aqueous [Fe(C6H4O2)(OH)(H2O)3], octahedral, sextet, ligand bound by 2 phenolic O; ligand, in any protonation state: catecholate by B3LYP-D4/C-PCM with 12 explicit outer waters -> mean bond length from Fe to the ligand's phenolic O 1.987 Å, average Fe–OH bond length 1.979 Å, average iron–water bond length 2.153 Å, number of solute–outer water hydrogen bonds with the solute as donor 6, number of hydrogen bonds accepted from outer-sphere water molecules 7
gas-phase ligand-exchange reaction ScCl3 + SiH3N(CH3)2 → Sc(N(CH3)2)Cl2 + SiH3Cl by collision-limit rate theory on CCSD(T)//ωB97X-D3(BJ) (remark: not checked against measurements; no saddle was found, and the real rate may be far lower; the pair may be trapped as a complex) -> upper limit to log₁₀ k at 100 °C (high-pressure limit, k in cm³ molecule⁻¹ s⁻¹) -15.4, upper limit to log₁₀ k at 200 °C (high-pressure limit, k in cm³ molecule⁻¹ s⁻¹) -14.2, upper limit to log₁₀ k at 300 °C (high-pressure limit, k in cm³ molecule⁻¹ s⁻¹) -13.4, upper limit to log₁₀ k at 400 °C (high-pressure limit, k in cm³ molecule⁻¹ s⁻¹) -12.9
diamond cubic Si, carbon on a lattice site complexed with a carbon interstitial defect, charge 0, spin 1, about D2d symmetry, nucleus: Si with 4 Si at 2.35 Å, 3.43 Å from the atom with the most spin, mean of 8 alike by PBEsol on HSE06 geometries (remark: the isotropic part lacks core polarization) -> isotropic hyperfine interaction with the ²⁹Si nucleus -15.2 MHz, anisotropic part b of the silicon-29 hyperfine interaction (where A∥ = a + 2b) -2.30 MHz
TaN (P-62m, hexagonal), F bound to the Ta vacancy, energetically preferred Ta site, 3 Ta and 6 N around F, vacancy creation energy counted, F supplied by HF giving off H2, removed Ta transferred to its elemental reservoir by DFT-r2SCAN (remark: not checked against measurements) -> solution energy without ZPE correction 2.93 eV, heat of solution with zero-point correction 2.90 eV
a-In–Ga–Zn–O with cation ratio In:Ga:Zn = 1:3:6, O atom (bonded to 2 In and 2 Zn; 3.69 Å from the defect) at interstitial H (charge -1; as H on metal; nearest metals Zn at 1.6 Å, Zn at 1.6 Å, In at 2.7 Å, Zn at 3.1 Å and Zn at 3.2 Å) by DFT-r2SCAN (remark: such values missed their lab check; a learned potential made the glass; usually not the lowest form at this charge; includes a lasting rearrangement of the glass) -> ¹⁷O quadrupole coupling C_Q (eQV_zz/h) -3.28 MHz, EFG tensor asymmetry 0.73
AlN(10-10) with one OH adsorbed at each top-layer Al site and one H at each top-layer N site, Cl atom (in Cl3Hf; bonded to Hf; one of 3 alike) of the adsorbed product of the step O-H* + HfCl4 → O-HfCl3* + HCl, coverage = 1.08/nm2 by PBEsol ΔSCF on r2SCAN+rVV10 geometries (remark: not checked against measurements; the surface is metastable, as it has a lower form; the product may have lower forms) -> chemical shift ΔEb of the chlorine 2p3/2 binding energy relative to chlorine bonded to hafnium in HfCl4 vapour -2.69 eV
a-SiO2 with an OH site density of 4.1 sites/nm², reaction O-H* + MoOCl4 → O-MoOCl3* + HCl at a full inhibitor layer of ethanol (bound by EtOH + OH* → C2H5O* + H2O; 3.4 per nm²), less one molecule per cell,, in-plane cell area 1.45 nm² by optB88-vdW//r2SCAN+rVV10 (remark: not checked against measurements; one patch of a glass that a learned potential made; the separated products may be too high; the slab has a lower form) -> ΔE, separated reactants → separated products -0.11 eV
aqueous conversion of [Ce(C6H5O7)(H2O)6] (capped square antiprismatic, doublet, ligand bound by 1 alcohol OH and 2 carboxyl O, protonated at coordinated alcohol O) to [Ce(C6H5O7)(H2O)5] (dodecahedral, doublet, ligand bound by 1 alcohol OH and 2 carboxyl O, protonated at coordinated alcohol O), balanced by liquid water; ligand, in any protonation state: citrate by PBE0-D3(BJ)/SMD//B3LYP-D4 with no outer waters (remark: not checked against measurements) -> standard free energy change ΔG° at 25 °C -7.8 kJ mol⁻¹
wurtzite Al0.75Sc0.25N with Ga on 8.33% of the cation sites, (0001) film at +1% biaxial strain, one quasi-random Al32Sc12Ga4N48 cell, lowest unconstrained path found for polarization reversal in 48 formula units by DFT (LDA) (remark: not checked against measurements) -> switching barrier Eb 69.6 meV per formula unit
Ru on free-standing pristine graphene under +4% biaxial strain (tensile) by r2SCAN+rVV10 (remark: not checked against measurements; assumes that the spin changes freely) -> Eb for penetration through the sheet, from the landing site 6.37 eV
gaseous CoCl2(NHMe2)⁺, quintet, cation of: dichloro(dimethylamine)cobalt by B2GP-PLYP-D3(BJ)//ωB97X-D3(BJ) -> triplet–quintet electronic energy gap, E(triplet) − E(quintet) 0.50 eV
bare amorphous InGaZnO4, Cl atom (bonded to Al, and to In of the surface) of intact adsorbed AlCl3, coverage 0.86 per nm² by r2SCAN on r2SCAN+rVV10 geometries (remark: one small patch, and a learned potential made the glass) -> ground-state Bader charge of Cl -0.73 e, net Bader charge of the core-ionized chlorine atom, core-hole charge included 0.01 e, core-hole-induced increase in the adsorbate's Bader electron count (overestimates CT) 0.23
reaction Rh(cod)* → Rh(cyclo[CCH2CH2CHCHCH2CH2CH])* + H* on Rh(211), cod: 1,5-cyclooctadiene by RPBE//rev-vdW-DF2 (remark: this method puts whole depositions too far uphill) -> reaction energy for separately adsorbed reactants and products -0.15 eV
single In atom adsorbed on a suspended h-BN monolayer by DFT-HSE06 (remark: the conduction band edge is a weakly bound state; such values missed their lab check) -> (+1/0) charge transition level below the CBM 3.26 eV
amorphous In-Ga-Zn oxide (In:Ga:Zn = 2:1:1), Ga atom (bonded to 5 O; 3.72 Å from the defect) at an O vacancy (charge 0; the missing O was bonded to 2 Ga and 1 Zn; nearest metals Ga at 1.4 Å, Ga at 1.5 Å, Zn at 2.1 Å, Ga at 2.8 Å and Ga at 3.7 Å) by DFT-r2SCAN (remark: such values missed their lab check; a learned potential made the glass; the sign means little, as η is near 1) -> ⁷¹Ga quadrupolar coupling constant C_Q 9.1 MHz, EFG tensor asymmetry 0.95
reaction Ni(PF3)2(g) → Ni(PF3)(g) + PF3(g) by r2SCAN-D4//ωB97X-D3(BJ) (remark: not checked against measurements) -> BDE at 0 K 1.94 eV
splitting of surface-bound MoOI into surface-bound MoO and one iodine adatom on the molybdenum/silicon-terminated (110) face of tetragonal MoSi2 by harmonic transition-state theory on rev-vdW-DF2 (remark: this method missed its lab check on barriers; the saddle has no imaginary mode on a rigid slab) -> log10 of the forward rate constant in s⁻¹ at 200 °C -3.1, log10 of the forward rate constant in s⁻¹ at 300 °C -0.4, log10 of the forward rate constant in s⁻¹ at 400 °C 1.5, log10(k_rev/s⁻¹) at 300 °C, per site at unit coverages 9.6
Al2SiO5 on (0001)-oriented GaN, model's only O atom bonded to four Al in the amorphous Al2SiO5 in a stack by PBEsol on HSE06 geometries (remark: atoms' shifts narrowly missed their lab check; one small model of the interface) -> initial-state contribution to the O 1s binding-energy shift, measured from the mean line inside amorphous Al2SiO5 1.63 eV
isolated neutral N–As diatomic system, lowest-lying state found, unrestricted orbitals by scalar-relativistic r2SCAN (remark: spin-contaminated, so the true ground state's may differ) -> net number of unpaired spins at a separation of 0.45 Å 0.00
the reaction CH3CH2CH3* → CH3CHCH3* + H* on Al-terminated γ-TiAl(110) by r2SCAN+rVV10//rev-vdW-DF2 (remark: the same calculation in rev-vdW-DF2 missed its lab check; the slab's lower magnetic state isn't used) -> intrinsic activation energy of the surface step, from the adsorbed reactant 1.52 eV, transition-state energy referenced to the vapour-phase reactant 1.26 eV
a-In–Ga–Zn–O with cation ratio In:Ga:Zn = 2:2:1, O atom (neighbours Ga at 1.84 Å (which has 4 O), Ga at 1.90 Å (5 O), In at 2.34 Å (6 O)), pristine, quenched model 1 by LAK ΔSCF on r2SCAN geometries (remark: not checked against measurements; a learned potential made the glass) -> O 1s core-level binding energy shift relative to the O average in the defect-free film 0.45 eV
isolated neutral Tc–Cd diatomic system, lowest-lying state found, measured from the free-atom dissociation limit by scalar-relativistic Hartree-Fock (remark: not checked against measurements) -> E_int at R = 2.4 Å 1.666 eV, E_int at R = 2.6 Å 1.053 eV
H loss from CH3CH2CH* to give CH3CH2C* and H* on the Si-terminated (210) facet of TiSi (axis convention b < c < a) by optB88-vdW//rev-vdW-DF2 (remark: the same calculation in rev-vdW-DF2 missed its lab check) -> intrinsic activation energy of the surface step, from the adsorbed reactant 0.97 eV
aqueous cleavage of the Si-Si bond of Si(OH)3-SiH2CH3 (a cluster model of carbon-doped silicon) by OH⁻, 3 extra explicit H2O, [etchant] = 1 M, associative pathway by ωB97M-V/SMD//B3LYP-D4 (remark: this method missed its lab check; the change with temperature is unreliable; B3LYP-D4 and ωB97M-V disagree, so the saddle may be misplaced) -> Δ‡G at 80 °C (greatest increase from the reactants or any preceding local minimum) 49.7 kJ mol⁻¹, log10 of the Eyring rate constant per bond (s⁻¹) at 80 °C and 1 M etchant 5.5